First-principles data

When a complex of N at the O position and Zn at the In position in c-indium oxide (q = +4, point group C1) is calculated with r2SCAN (remark: the defect has a further local mode, which wasn't calculated), the average distance between the defect N atom and 2 neighboring O atoms is 1.251 Å and the net integrated spin magnetization is 0 Bohr magnetons.